| crystal | space group | system | theory | remark | result |
|---|---|---|---|---|---|
| cubic SrTiO3 (Pm-3m) with H on 1.23% of the O sites (6.2×10²⁰ cm⁻³) | - | periodic array of neutral dopants, at the undoped r2SCAN lattice | r²SCAN | not checked against measurements | average linear lattice strain if the cell were allowed to relax 0.011 %; dopant lattice expansion coefficient β = (Δa/a)/N 0.18 Å³; calculated strain-only band gap change ΔEg on doping -0.001 eV |
| a bilayer of GaSe-type GaInS2 (S-Ga-In-S from the bottom) on PtSe2 in AbC CbbC stacking | - | sites lettered from the bottom, anions in capitals, strained to a common lattice | HSE06-D3(BJ) on r2SCAN+rVV10 geometries | not checked against measurements | potential step ΔV (upper minus lower vacuum) -381.0 mV |
| the reaction HF* → F* + H* on Ru/Si-terminated CsCl-type RuSi(110) precovered with 10.3 F per nm² | - | 0.97 nm² cell | rev-vdW-DF2 | this method missed its lab check on clean surfaces' barriers; the surface itself rearranges; the layer rearranges into a lower form than its reference; the layer has a lower arrangement that the search missed; the barrier may be too high, as the path starts above the reactants' lowest state; counts from the reactant's rearranged layer; the top may be too high, as its layer is in a higher form than the reactant's; the search may have missed a lower arrangement of the layer; may include a further rebuilding of the surface; the layer is metastable; a lower path, on which other bonds change too, may exist | transition-state energy relative to the adsorbed reactant 1.83 eV |
| amorphous gallium-zinc oxide (1:2 Ga:Zn) | - | O atom (bonded to 4 Zn; to 5 Zn without the defect; 2.90 Å from the defect) at an O vacancy with one H 2.4 Å away (charge -1; as H on metal; the missing O was bonded to 1 Ga and 3 Zn; the metals nearest to the vacant site are Zn at 1.6 Å, Ga at 1.8 Å, Zn at 2.0 Å, Zn at 2.5 Å and Zn at 3.5 Å) | r²SCAN | such values missed their lab check; a learned potential made the glass; metals trap two of the electrons, and in HSE06 such forms are almost never as stable as charge +1; the sign means little, as η is near 1 | C_Q(¹⁷O) -1.99 MHz; EFG asymmetry parameter η 0.91 |
| iridium | Fm-3m, No. 225 | (111) cleavage through a layer of substitutional Te on Ir sites, 3.91 Te per nm² or 1 per 4 primitive cells of the plane, neutral cell, cut between atomic planes 2.22 Å apart | r²SCAN | not checked against measurements | relaxed work of separation W_sep (both surfaces combined) 2.95 J m-2 |
| ZrC | Fm-3m | F trapped at a vacancy of Zr, F next to 5 Zr and 2 C, host C displaced off the lattice sites | PBEsol on rescaled r2SCAN geometries | not checked against measurements; the lone vacancy reconstructs, with host C displaced off the lattice sites | interstitial F–vacancy binding energy without zero-point correction (positive = attractive) 4.27 eV; F–vacancy binding energy (relative to interstitial F, positive for attraction, with r2SCAN ZPE correction) 4.28 eV |
| elementary step AlI3* → AlI2* + I* on Al3Ti(110) (Al termination) with N(CH3)2 pre-adsorbed at 3.6 per nm² | - | 1.4 nm² cell | harmonic transition-state theory on r2SCAN+rVV10//rev-vdW-DF2 | the same calculation in rev-vdW-DF2 missed its lab check on clean surfaces' barriers; the layer rearranges into a higher form than its reference, and a lower one may exist; the barrier may be too high, as the path starts above the reactants' lowest state; the saddle has no imaginary mode on a rigid slab; may be too fast, as any rise to the separated fragments isn't counted | log₁₀ of the forward rate constant kf (s⁻¹) at 200 °C -0.5; log₁₀ of the forward rate constant kf (s⁻¹) at 300 °C 1.7; log₁₀ of the forward rate constant kf (s⁻¹) at 400 °C 3.2 |
| hydroxylated wurtzite ZnO(0001), with 5.6 bridging OH per nm² | - | In atom (in C5H13InNO; bonded to C and O, and to 2 O of the surface) of the adsorbed product of the step O-InMe(dmp)* + H2O → O-In(OH)(dmp)* + CH4 (earlier: InMe2(dmp) binds at O-H and loses Me as CH4; dmp = 3-dimethylaminopropyl), coverage 0.92 per nm² | r2SCAN on r2SCAN+rVV10 geometries | the slab has an unscreened polarization field; the product may have lower forms | Bader atomic charge q(In) in the electronic ground state 1.63 e; Bader charge on In in the core-hole state, including the charge of the hole 2.01 e; ΔN_Bader of the adsorbate (core-hole state minus ground state, overestimates charge transfer) 0.31 |
| the transition state in the aqueous cleavage of the Ge-Ge bond of GeH(GeH3)(OH)-GeH3 (a cluster model of germanium) by acid hydrolysis with H3O⁺ | - | 3 further explicit waters, etchant at 1 mol/L, direct path with no adduct; at this point: Ge-O forms, Ge-Ge breaks and H transfer | B3LYP-D4/C-PCM | - | Ge–Ge distance to the leaving group 3.524 Å; magnitude of the imaginary frequency ν‡ 63 cm-1; interatomic distance r(Ge-O) for the developing bond 1.884 Å; entering group–reaction centre–leaving group angle 159 deg |
| amorphous oxide with a metal composition of In:Ga:Zn = 2:1:3 | - | In atom (bonded to 5 O; to 6 O without the defect; 2.50 Å from the defect) at an O vacancy holding one H (charge +1; as H on metal; the missing O was bonded to 2 In and 2 Zn; nearest metals Zn at 1.8 Å, In at 2.0 Å, In at 2.5 Å, Zn at 2.7 Å and In at 3.5 Å) | r²SCAN | such values missed their lab check, which had only other elements; a learned potential made the glass | QCC C_Q for In-115 -204 MHz; EFG asymmetry parameter η 0.88 |
| the reaction Al(N(CH3)2)(EtCp)* → Al(N(CH3)2)* + (EtCp)* on Al/Ir-terminated IrAl(110) | - | - | harmonic transition-state theory on RPBE//rev-vdW-DF2 | an adsorbate's ring lies on the surface, and has nearly left its metal | log₁₀ of the forward rate constant kf (s⁻¹) at 200 °C 9.3; log₁₀ of the forward rate constant kf (s⁻¹) at 300 °C 10.0; log₁₀ of the forward rate constant kf (s⁻¹) at 400 °C 10.5 |
| beta-gallia | - | Mn on the Ga site, charge -1, spin 5/2, on the Ga site with 6 O at a mean 2.00 Å, about Cs symmetry, nucleus: O with 2 Ga at 1.80 to 1.89 Å and 1 Mn at 2.09 Å, 2.09 Å from the atom with the most spin, mean of 2 alike | HSE06 | - | PAW-sphere p spin population of the atom 0.027 electrons |
| amorphous gallium-zinc oxide (1:1 Ga:Zn) | - | Ga atom (neighbours O at 1.82, 1.83, 1.83 and 1.98 Å; nearest metal Ga at 3.00 Å; 4.38 Å from the defect) at an O vacancy with one H 3.2 Å away (charge 0; as H on metal; the missing O was bonded to 2 Ga and 1 Zn; the metals nearest to the vacant site are Ga at 1.6 Å, Zn at 1.7 Å, Zn at 2.6 Å, Ga at 3.1 Å and Ga at 3.2 Å) | HSE06 on r2SCAN geometries | not checked against measurements; a learned potential made the glass; this method's Ga and In couplings were 30 to 70% too small in two measured radicals; the isotropic part lacks core polarization; this form is never the stable one in HSE06 | ⁶⁹Ga Fermi-contact hyperfine constant 21.5 MHz; smallest-magnitude principal component of the ⁶⁹Ga HFC tensor 20.0 MHz; ⁶⁹Ga hyperfine coupling Ayy (intermediate-magnitude principal value) 20.1 MHz; gallium-69 principal hyperfine parameter A of largest magnitude 24.4 MHz |
| boron nitride | F-43m, No. 216 | Be on the B site, charge -1, atom: B with 4 N at 1.52 to 1.58 Å, 2.5 Å from the defect | r²SCAN | - | ground-state q_Bader(B) 2.20 e; Δq_Bader(B) relative to the pristine bulk 0.01 e |
| reaction Al(C2H5)3* → Al(C2H5)2* + C2H5* on the Al/Ni termination of NiAl(110) precovered by PF3 at 2.1 per nm² | - | 0.94 nm² cell | RPBE//rev-vdW-DF2 | - | transition-state energy relative to the gas-phase reactant 0.80 eV; ETS(covered) − ETS(clean), both relative to the gas phase 0.38 eV |
| an extra Li atom in amorphous MoN | - | relaxed from the largest voids, mean over sites | RPBE on r2SCAN geometries | not checked against measurements; a learned potential made the glass; the glass settled further at some sites | solution energy with bulk lithium as the reference state -0.73 eV |
| Zn_SnV_S defect pair in a free-standing 1T-SnS2 monolayer | - | - | HSE06 | such sites, shapes and spins missed their lab check | total spin magnetisation (q = -2) 0.0 μ_B; shortest Zn–S interatomic distance at charge -2 2.35 Å; Bader charge of the Zn atom in charge state -2 1.00 e |
| initially bare amorphous HfO2 surface modified by 10.0 added HF per nm² | - | recoil ejection of H from the surface, kick along the outward normal to the H atom, which has 1 H-F bond to the surface and lies 2.12 Å below the highest atom, 1.19 nm² cell at 0 K | RPBE on r2SCAN geometries | not checked against measurements; a learned potential made the glass | energy to remove a neutral H atom to infinity without relaxation 5.44 eV |
| O-vacancy defect with NH added, near the a-Al2O3/a-InGaZnO4 heterointerface | - | 1.5 Å into the amorphous InGaZnO4 from interface 1 | HISS | one site in one model; a metastable level in HSE06; the glass itself may hold the carrier; the passivant doesn't stay bonded at the defect; includes a wider rearrangement of the stack; an unsure charge correction; the same calculation in HSE06 missed its lab check | ε(+5/+4) − E_VBM, a-InGaZnO4 3.06 eV |
| Ta4N5 | I4/m | Nb on Ta's site | PBEsol on r2SCAN geometries | not checked against measurements | Nb impurity formation energy, referenced to bulk Nb and bulk Ta 0.06 eV |
| the gas-phase oxidative addition RuCl4 + N2H4 → Ru(NH2)2Cl4 | - | - | ωB97M-V//ωB97X-D3(BJ) | spin-contaminated | κ_Eckart at 100 °C for the highest TS on the triplet path 1.1; κ_Eckart at 200 °C for the highest TS on the triplet path 1.1; κ_Eckart at 300 °C for the highest TS on the triplet path 1; κ_Eckart at 400 °C for the highest TS on the triplet path 1 |
| low-density amorphous InGaZnO4 (5.53 g/cm³) | - | H atom (neighbours In at 1.73 Å (which has 4 O); nearest O at 2.27 and 2.79 Å) at an O vacancy with one H 4.3 Å away (charge +1; as H on metal; the missing O was bonded to 3 Ga and 1 Zn; the metals nearest to the vacant site are Ga at 2.1 Å, Zn at 2.2 Å, Ga at 2.4 Å, Ga at 2.5 Å and Ga at 3.1 Å) | HSE06 on r2SCAN geometries | such values missed their lab check, which had only other elements; a learned potential made the glass; the structure isn't a minimum in HSE06 | ²H NMR quadrupolar coupling parameter C_Q 0.053 MHz; EFG asymmetry parameter η 0.05 |
| iridium monosilicide | Pnma, No. 62 | Ar diffusing interstitially, on the way Ar takes a site of Si and pushes that atom out | PBEsol on rescaled r2SCAN geometries | not checked against measurements; the small cell strains the interstitial, raising its energy; the small cell strains the saddle, raising its energy; a lower path may have been missed | classical (001) in-plane migration barrier (no ZPE) 2.92 eV; activation energy for migration in the (001) plane including r2SCAN zero-point energy 2.91 eV |
| 4-layer GaS stack with AbbA BccB AbbA BaaB stacking | - | sites lettered from the bottom, anions in capitals | r2SCAN+rVV10 | not checked against measurements | V_2 − V_1 (mean electrostatic potential at each layer's atoms, layers numbered from the bottom) -4.4 mV; number of electrons transferred per unit area from layer 1 to layer 2 above it 0.50 ×10¹² cm⁻²; V_3 − V_2 (mean electrostatic potential at each layer's atoms, layers numbered from the bottom) 11.6 mV; number of electrons transferred per unit area from layer 2 to layer 3 above it -0.54 ×10¹² cm⁻²; V_4 − V_3 (mean electrostatic potential at each layer's atoms, layers numbered from the bottom) -6.6 mV; number of electrons transferred per unit area from layer 3 to layer 4 above it 0.03 ×10¹² cm⁻² |
| Nb4N3 | I4/mmm, No. 139 | vacancy-mediated Zn diffusion, on Nb's site, paired with a vacancy of Nb | PBEsol on r2SCAN geometries | not checked against measurements | Eb(solute–vacancy), with Eb > 0 for attraction 0.15 eV |
| CH3N(C)CH2C(CH3)O* + O* → CH3N(C)CH2C(CH2)O* + OH* on Ni(111) | - | - | optB88-vdW//rev-vdW-DF2 | the same calculation in rev-vdW-DF2 missed its lab check; the barrier may be too low, as DFT didn't follow the whole path | energy barrier measured from the isolated adsorbed reactants 0.66 eV |
| isolated slab with 6 metal-atom layers built from bulk P42/nmc ZrO2 in the (101) orientation | - | indexed on a 3.6 × 3.6 × 5.2 Å cell, 1×2 cell, bare, doped with 2 Al for Zr and 1 O vacancy per 91 Å² cell, dopants in the outermost cation layer | one-shot HSE06 on r2SCAN+rVV10 orbitals and geometries | not checked against measurements | E_sol(Al) w.r.t. α-Al₂O₃ and monoclinic ZrO2 0.441 eV per Al |
| wurtzite aluminum nitride | - | complex of Ti on the Al site and a H interstitial, charge -2, spin 1, about Cs symmetry, nucleus: H with 1 Ti at 1.76 Å and 2 Al at 1.78 Å, part of the defect, 1.76 Å from the atom with the most spin | HSE06 | - | A_iso(¹H) -17.1 MHz; T(¹H) (A∥ = A_iso + 2T) 9.40 MHz; atomic spin population (Voronoi partitioning) 0.101 electrons; spin-up minus spin-down s occupation in the atom's PAW sphere -0.008 electrons; PAW-sphere p spin population of the atom 0.003 electrons |
| zinc telluride | F-43m, No. 216 | Sn on the Zn site, neutral, Sn relaxed off the site, like an interstitial beside a vacancy, 1e20 defects/cm³ | PBEsol (partly with r2SCAN force constants) + T-matrix and Boltzmann transport | the same calculation in r2SCAN missed its lab check | avg. phonon-defect scattering rate (ΔM only, f = 0.5 THz) 0.020 ns⁻¹; avg. phonon-defect scattering rate (ΔM only, f = 1 THz) 0.88 ns⁻¹; avg. phonon-defect scattering rate (ΔM only, f = 1.5 THz) 12 ns⁻¹; avg. phonon-defect scattering rate (ΔM only, f = 2 THz) 7.2 ns⁻¹ |
| wurtzite-type ZnO with cadmium substituted on 8.33% of the cation sites | - | (0001) film at -2% biaxial strain, one quasi-random Zn44Cd4O48 cell, lowest unconstrained path found for polarization reversal in 48 formula units | r2SCAN+rVV10 | not checked against measurements | energy barrier for polarization reversal 73.2 meV per formula unit |
| interstitial O atom near the interface of Al2O3 with GaN(0001) | - | 5.1 Å into the amorphous Al2O3 from interface 2, the N face, (000-1), of GaN against Al2O3, bonded to 2 Al + 1 O at charge 0, bonded to 3 Al at charge -2 | HSE06 | one site in one model; the defect moves or rebonds away from this site; its depth differs with its charge; this method missed its lab check | effective correlation energy U_eff at charge state -1 -0.55 eV |
| Q³ α-cristobalite SiO2(101) surface (4.9 SiOH nm⁻²) | - | band of the bend of OH bonded to Si (the higher in wavenumber of 2 such; one mode per cell) at the reacting site after the step B-O-H* + HfCl4 → B-O-HfCl3* + HCl (earlier: BCl3 binds at O-H and loses Cl as HCl, then H2O replaces the grafted group's Cl with OH, releasing HCl (twice)), 1.6 nm² cell | r2SCAN+rVV10 | the product may have lower forms | contribution of the assigned motion to the band 78 % |